According to ωB97M-V//r2SCAN+rVV10, the reaction Hf* + F* + Ga(NMe2)3(g) → Hf(NMe2)* + GaF(NMe2)2(g) at the added Hf atom (originally bonded to 6 F) on HfF4(100) with an extra HfF4 formula unit (periodic surface cell, 1.52 nm² in area) (remark: not checked against measurements) has a reaction energy of the ligand's uptake of 0.08 eV.
According to HISS, Au on Si's site next to Bi on Si's site in diamond cubic Si (space group Fd-3m) (net spin 3 μB at charge +1 and 2 μB at charge 0, in a metastable form at charge 0) (remark: the spin is unsure; such barriers missed their lab check, and real ones can be far lower) has a Marcus capture barrier (electron capture at charge +1) of 2.21 eV and a Marcus capture barrier (hole capture at charge 0) of 0.19 eV.
According to r2SCAN+rVV10, initially bare α-Al2O3(0001), after replacing 5.1 O per nm² by S (1.37 nm² cell) (remark: a rebuilt layer, which a real surface needn't reach) has a mean Bader charge (added S bonded to 3 Al) of -1.57 e and a mean S-Al bond length (added S bonded to 3 Al) of 2.349 Å.
At the DD-PBE0 on HSE06 geometries level, the Hf_{Si}-Sn_{Si} associate in quartz (silicon dioxide) (space group No. 154) (charge state -1, total spin 1/2, approximate point group C1) (remark: a lower, rearranged state exists) shows a net spin on all the Hf atoms of 0.00 electrons, a net spin on all the O atoms of 0.51 electrons, a net spin on all the Si atoms of 0.01 electrons and a net spin on all the Sn atoms of 0.48 electrons.
According to DFT (r2SCAN), Ar trapped at a vacancy of Ti in dititanium nitride (space group No. 136) (Ar coordinated by 4 N and 5 Ti) has a vibrational energy ħω of Ar in the fixed host (lowest of three modes) of 23 meV, a vibrational energy ħω of Ar in the fixed host (middle of three modes) of 27 meV and a vibrational energy ħω of Ar in the fixed host (highest of three modes) of 36 meV.
According to RPBE, a single Zr adatom at an A step (with a square microfacet) of Re(0001) (remark: the same calculation in r2SCAN+rVV10 missed its lab check on metal adatoms) has an adsorption energy at the step's foot, from the free atom (negative if bound) of -6.883 eV.
At the rev-vdW-DF2 level, the band of the Ga-O stretch of OH bonded to Ga (the higher in wavenumber of 2 such; one mode per cell) at the reacting site before the step O-H* + O-ZnEt* → (O)2Zn* + C2H6 (earlier: ZnEt2 binds at O-H and loses Et as C2H6) on a-InGaZnO4 surface at a coverage of 6.9 OH/nm² (computational cell 1.2 nm² in area) (remark: one small patch, and a learned potential made the glass) shows a mean length of the stretching bonds of 1.805 Å.
According to RPBE + transition-state theory with a kT/h prefactor, an O vacancy near the SiO2/polar-GaN interfaces (1.1 Å into the amorphous SiO2 from interface 2, the N face, (000-1), of GaN against SiO2, total charge 0, reaction: Si-Si + H2O → Si-OH + H-Si) (remark: one path at one site in one model; an end point may not be fully relaxed; not checked against measurements) has a log10 of the zero-point-corrected forward rate per second (at 125 °C) of -11.8 and a log10 of the zero-point-corrected forward rate per second (at 400 °C) of -1.5.
At the DD-r2SCAN level, the Ca_{Hf}-F_{i} associate in monoclinic hafnium dioxide (space group No. 14) (net spin moment: 0 μB for charge -1, 1 μB for charge -2) (remark: the same atoms are lower as another defect; it has rearranged away from the named sites; one charge is never the lowest (negative U)) shows a transition level above valence band (-1/-2) of 2.96 eV and a transition level below conduction band (-1/-2) of 3.62 eV.
At the PBEsol at r2SCAN's lattice level, the Fe_{Ga}-Li_{i} associate in wurtzite gallium(III) nitride (q = 0, point group Cs) shows a mean distance from Li to 2 N neighbours (for the defect's Li) of 1.877 Å.
According to HSE06-D3//r2SCAN+rVV10, BF3 adsorbed on fluorinated β-Ga2O3(010), with 2.9 terminal F and 8.7 bridging F per nm² (coverage 0.73 per nm², intact) (remark: not checked against measurements; the surface is metastable, as it has a lower form) has an adsorption energy (negative if bound) of -1.00 eV.
According to hybrid DFT (HSE06), C_{O} in monoclinic zirconium oxide (on O bonded to 4 Zr at 2.21 Å on average, magnetization 1 μB per cell at charge -1 and 0 μB per cell at charge -2) (remark: one charge is never the lowest (negative U); such values missed their lab check) has an emission width at 0 K (electron capture at charge -1) of 0.52 eV.